Computed values

When a pair of neutral Sr and Rh atoms in vacuum (pair energy minus the sum of the isolated-atom energies, lowest state found) is calculated with scalar-relativistic Hartree-Fock (remark: not checked against measurements), the interatomic potential energy U(r) at r = 0.7 Å is 847.7 eV, the interatomic potential energy U(r) at r = 0.8 Å is 519.5 eV, the interatomic potential energy U(r) at r = 0.9 Å is 315.0 eV, the interatomic potential energy U(r) at r = 1 Å is 191.7 eV, the interatomic potential energy U(r) at r = 1.1 Å is 118.4 eV and the interatomic potential energy U(r) at r = 1.2 Å is 74.17 eV.